Simulation summary

As2 La3 Te1 (space group C2/m) | r²SCAN | bulk modulus K 66 GPa
vacancy-ordered double perovskite Cs2TeCl6 (space group Fm-3m) | r²SCAN | bulk modulus K 12 GPa
Al1 Tc1 Ti2 (space group Fm-3m) | r²SCAN | bulk modulus K 170 GPa
Ba1 Lu2 Te4 (space group Pnma) | r²SCAN | bulk modulus K 44 GPa
Mg1 Zr8 (space group I4/mmm) | GGA-PBEsol | bulk modulus K 87 GPa
Rb1 Sn1 Te3 (space group P-1) | r2SCAN+rVV10 | bulk modulus K 15 GPa
Gd4 O4 Se4 Ti1 (space group C2/m) | r²SCAN | bulk modulus K 78 GPa
brownmillerite-type Ca2Cr2O5 | r2SCAN+U | bulk modulus K 140 GPa